Simulation summary

N-on-O substitution close to the Al₂O₃/Al₀.₂₅Ga₀.₇₅N(0001) heterointerface, z = 1.0 Å into the a-Al₂O₃ from interface 1, Al₀.₂₅Ga₀.₇₅N Ga face (0001) against amorphous Al₂O₃, coordinated by 2 Al and 1 Ga; HSE06 hybrid DFT (remark: one site in one model; this method missed its lab check); optical (vertical) defect level for charge 0 → -1, referenced to the valence band edge of Al₀.₂₅Ga₀.₇₅N 3.57 eV; E(q = -1, geometry of q = 0) − E(q = -1, relaxed geometry) 1.15 eV; optical (vertical) defect level for charge -1 → 0, referenced to the valence band edge of Al₀.₂₅Ga₀.₇₅N 1.25 eV; E(q = 0, geometry of q = -1) − E(q = 0, relaxed geometry) 1.16 eV; ΔQ = (Σ m_i ΔR_i²)^½ between charge states 0 and -1 2.5 amu^½ Å
V_Al near the interfaces of Si₃N₄ on polar-terminated Al₀.₂₅Ga₀.₇₅N, distance into Al₀.₂₅Ga₀.₇₅N from interface 1 of 5.8 Å, interface 1 being the metal-polar (0001) face of Al₀.₂₅Ga₀.₇₅N against Si₃N₄, neighbours 4 N; HSE06 hybrid DFT (remark: one site in one model; a metastable level; the defect moves or rebonds away from this site; this method missed its lab check; includes rebonding); optical (vertical) defect level for charge +1 → 0, referenced to the valence band edge of Al₀.₂₅Ga₀.₇₅N 2.93 eV; E(q = 0, geometry of q = +1) − E(q = 0, relaxed geometry) 1.88 eV; optical (vertical) defect level for charge 0 → +1, referenced to the valence band edge of Al₀.₂₅Ga₀.₇₅N 0.52 eV; E(q = +1, geometry of q = 0) − E(q = +1, relaxed geometry) 0.52 eV; ΔQ = (Σ m_i ΔR_i²)^½ between charge states +1 and 0 10.5 amu^½ Å